DFT results

At the HSE06 hybrid DFT level, Ag4S3O3 [P1] (+2% equibiaxial strain in (100), other strain components zero) shows a theoretical band gap of 0.83 eV.

According to r2SCAN meta-GGA, ZnAg3 [Pmmm] has a theoretical band gap of 0.00 eV.

According to rev-vdW-DF2, YPt [Cmcm] has a theoretical band gap of 0.00 eV.

At the DFT (PBEsol) level, ScCu4Ga [Cmmm] (with the lattice vectors of YCu4Ga) shows a theoretical band gap of 0.00 eV.

At the HSE06 hybrid DFT level, Hf2CuIn [P4/mmm] shows a theoretical band gap of 0.00 eV.

At the LDA (VWN) level, B4N3P [Pm] shows a theoretical band gap of 0.92 eV.

At the DFT (PBEsol) level, ordered In0.25Al0.75As0.25Sb0.75 [Pm] shows a theoretical band gap of 0.20 eV.

According to r2SCAN meta-GGA, ordered Ca0.8Ba0.2Te [I4/mmm] (with the lattice vectors of Ca4PbTe5) has a theoretical band gap of 1.67 eV.

At the r2SCAN meta-GGA level, NaTlS [P3m1] shows a theoretical band gap of 1.97 eV.

According to HSE06 hybrid DFT, Mn2Bi [P4/nmm] (remark: not the ground state) has a theoretical band gap of 0.00 eV.

According to WC, SiTe2 [I-42d] (-0.8% uniaxial strain along [001]) has a theoretical band gap of 1.01 eV.

At the r2SCAN meta-GGA level, ordered Ti2Mo0.5W0.5C2 [Pm] (-1.5% (001) biaxial strain) shows a theoretical band gap of 0.00 eV.

According to evGW0@r²SCAN, K2ScInO4 [P2/m] has a theoretical band gap of 5.04 eV.

At the r²SCAN+D3(BJ) level, La3YS6 [P3m1] (-1.5% (11-20) biaxial strain) shows a theoretical band gap of 2.49 eV.

According to GW (G0W0 from PBE), GaBP2 [P-4m2] has a theoretical band gap of 1.11 eV.

According to r2SCAN meta-GGA, LaBi2O4Br [P4/mmm] (-1.6% uniaxial strain parallel to [100]) has a theoretical band gap of 1.61 eV.

According to TASK, ordered In0.2Al0.8P0.8As0.2 [R3m] (+1% uniaxial strain parallel to [1-100]) has a theoretical band gap of 2.09 eV.

According to TM, Pd9AlIn2 [Immm] (+0.8% (001) biaxial strain) has a theoretical band gap of 0.00 eV.

According to HSE06 hybrid DFT, Ga3N2As [P3m1] (+2% equibiaxial strain in (10-10), other strain components zero) has a theoretical band gap of 0.00 eV.

According to PBEsol+DMFT, NaYRuH6 [F-43m] has a theoretical band gap of 2.67 eV.

At the HSEsol level, Pt3Se4Te2 [P3m1] (-0.8% uniaxial strain along [11-20]) shows a theoretical band gap of 0.00 eV.

At the BEEF-vdW level, Cd2ZnO3 [Cc] (under an applied pressure of 2.5 GPa) shows a theoretical band gap of 0.00 eV.

According to r2SCAN meta-GGA, MoW2H3 [Cmcm] has a theoretical band gap of 0.00 eV.

At the HSEsol level, Mg3Pt2ZnGa3 [P-62m] shows a theoretical band gap of 0.00 eV.